First-principles data

vacant Al site near the interface of Si<sub>3</sub>N<sub>4</sub> on both polar faces of Al<sub>0.25</sub>Ga<sub>0.75</sub>N, 3.9 Å into Al<sub>0.25</sub>Ga<sub>0.75</sub>N from interface 2, N-face Al<sub>0.25</sub>Ga<sub>0.75</sub>N (000-1) / Si<sub>3</sub>N<sub>4</sub>, 4-fold N coordination
functional: HSE06
remark: one site in one model; this method missed its lab check
isotropic N-14 hyperfine coupling constant of the atom with the largest spin density, charge state -1: 18.0 MHz

7 atomic planes of N-terminated cubic (rock-salt) TaN(111) sandwiched between two fcc Al(111) electrodes, layers given from bottom to top, coincidence supercell of 16:13:16 surface cells, strain ≤ 0.5%, close-packed directions rotated by 14° then 14° from one crystal to the next, both leads in the same orientation
functional: RPBE
remark: the same calculation in r2SCAN missed its lab check; an idealized interface; a layer is distorted or partly rebuilt; this functional has a lower form; counted to the lower form of the bare face
work of adhesion of the interface between the lower Al and the TaN layer: 0.98 J/m2

a-GaZnO (Ga:Zn = 2:1), O atom (bonded to 2 Ga and 1 Zn; 2.99 Å from the defect) at an O vacancy (charge 0; the missing O was bonded to 2 Ga and 2 Zn; nearest metals Ga at 1.6 Å, Ga at 1.8 Å, Zn at 2.5 Å, Zn at 2.6 Å and Zn at 2.8 Å)
functional: LAK on r2SCAN geometries
remark: such values missed their lab check; a learned potential made the glass
¹⁷O NMR quadrupolar coupling parameter C_Q: 5.38 MHz

shorted Hf<sub>0.5</sub>Zr<sub>0.5</sub>O<sub>2</sub> FeCAP (Pca21 phase, (001) orientation) with RuAl(110) on both sides, 8 cation planes thick, ordered alloy, CsCl-type RuAl strained to fit the film, abrupt single-domain model, polarization counted from cubic fluorite, with 1 O added for each outermost cation at its top interface, polarized away from the top interface, planes counted from the interface that the polarization points away from
functional: r2SCAN+rVV10
remark: not checked against measurements; an electrode reconstructed
PDOS of cation plane 1 at the Fermi level: 0.014 per eV per cation
PDOS of cation plane 2 at the Fermi level: 0.00087 per eV per cation
PDOS of cation plane 3 at the Fermi level: 5.2e-05 per eV per cation
PDOS of cation plane 4 at the Fermi level: 5.5e-06 per eV per cation
PDOS of cation plane 5 at the Fermi level: 2.9e-05 per eV per cation
PDOS of cation plane 6 at the Fermi level: 0.00037 per eV per cation